{"formula": "CaHfIrAl", "sg": "F4̄3m, cubic", "xc": "vdW-DF3-opt1", "E_form [eV/atom]": -0.50}
{"formula": "MoIr₅", "sg": "Cmmm, orthorhombic", "case": "at 4 GPa", "xc": "DFT-r2SCAN", "lowest optical phonon frequency at Γ (imaginary shown as negative) [cm^-1]": 102.3}
{"formula": "MgY2ScN", "sg": "P4/mmm", "xc": "SevenNet-0 (machine-learned potential)", "bulk modulus B [GPa]": 96}
{"formula": "ordered Hf₀.₅Zr₀.₂₅Ti₀.₂₅SSe", "sg": "P1, triclinic", "xc": "SCAN+rVV10", "remark": "doubtful", "average electron effective mass [m₀]": 0.61}
{"formula": "Ba2VO4", "sg": "I4/mmm", "xc": "DFT-PBEsol", "remark": "without LO-TO splitting", "maximum zone-center phonon frequency (no LO-TO splitting) [cm^-1]": 494}
{"formula": "BaNiZn", "sg": "P6₃/mmc, hexagonal", "xc": "DFT-PBEsol", "bulk modulus B [GPa]": 48}
{"formula": "TaNbCo6", "sg": "Fm-3m", "case": "+3% biaxial strain in the (110) plane", "xc": "r²SCAN+rVV10", "theoretical band-gap energy [eV]": 0.00}
{"formula": "Co₄Zn", "sg": "I4/m, tetragonal", "case": "at 4 GPa", "xc": "LDA (VWN)", "DOS within ~0.2 eV of EF [states/eV per atom]": 1.245, "electron spin polarization in an energy window around EF [%]": -66.68, "largest local magnetic moment (spin contribution) [μ_B]": 1.494}
{"formula": "InGaS₃", "sg": "Cmc2₁, orthorhombic", "case": "-3% uniaxial strain along [100], other dimensions held", "xc": "r²SCAN+D3(BJ)", "lowest optical phonon frequency at Γ (imaginary shown as negative) [cm^-1]": 43.34}
{"formula": "ordered In₀.₅Ga₀.₅Sb₀.₅As₀.₅", "sg": "P3m1, trigonal", "xc": "DFT-PBEsol", "cell volume per atom [Å3/atom]": 28.4}
{"formula": "ordered AlAs₀.₂Sb₀.₈", "sg": "R3m, rhombohedral", "case": "+2% uniaxial strain along [1-100]", "xc": "DD-r²SCANH+SOC", "theoretical band-gap energy [eV]": 0.99}
{"formula": "NbIn₂", "sg": "P4/mmm, tetragonal", "xc": "HSEsol", "lowest optical phonon frequency at Γ (imaginary shown as negative) [cm^-1]": 67.42}